First-principles data

## amorphous Ga-Zn oxide (Ga:Zn = 5:1), Ga atom (bonded to 4 O at 1.84 to 1.86 Å), defect-free, quenched sample 7
r2SCAN with semicore states results
remark: such values missed their lab check; a learned potential made the glass
⁷¹Ga NMR quadrupolar coupling parameter C_Q: -20.1 MHz

## indium gallium oxide (amorphous, 1 In per 5 Ga), Ga atom (bonded to 4 O; to 5 O without the defect; 3.88 Å from the defect) at an O vacancy (charge 0; the missing O was bonded to 1 In and 2 Ga; nearest metals Ga at 1.3 Å, Ga at 1.4 Å, In at 2.6 Å, Ga at 3.3 Å and In at 3.7 Å)
HSE06 on r2SCAN geometries results
remark: such values missed their lab check; a learned potential made the glass; the sign means little, as η is near 1
⁷¹Ga NMR quadrupolar coupling parameter C_Q: -15.2 MHz

## gallium zinc oxide (amorphous, 2 Ga per 1 Zn), Ga atom (bonded to 4 O; 3.21 Å from the defect) at an O vacancy holding one H (charge -1; as H on metal; the missing O was bonded to 2 Ga and 1 Zn; nearest metals Ga at 1.4 Å, Zn at 1.8 Å, Ga at 2.2 Å, Ga at 3.1 Å and Ga at 3.2 Å)
HSE06 on r2SCAN geometries results
remark: such values missed their lab check; a learned potential made the glass; metals trap two of the electrons
⁷¹Ga NMR quadrupolar coupling parameter C_Q: -15.3 MHz

## amorphous Ga2O3, Ga atom (bonded to 5 O at 1.88 to 1.97 Å), defect-free, quenched sample 5
LAK on r2SCAN geometries results
remark: such values missed their lab check; a learned potential made the glass
⁷¹Ga NMR quadrupolar coupling parameter C_Q: 14.3 MHz

## amorphous In-Ga oxide (In:Ga = 1:2), Ga atom (bonded to 4 O; 3.87 Å from the defect) at interstitial H (charge -1; as a hydroxyl; nearest metals Ga at 2.4 Å, In at 2.8 Å, Ga at 2.9 Å, Ga at 3.1 Å and Ga at 3.4 Å)
r2SCAN results
remark: such values missed their lab check; a learned potential made the glass; metals trap two of the electrons, and in HSE06 such forms are almost never as stable as charge +1
⁷¹Ga NMR quadrupolar coupling parameter C_Q: -31.0 MHz
EFG tensor asymmetry: 0.79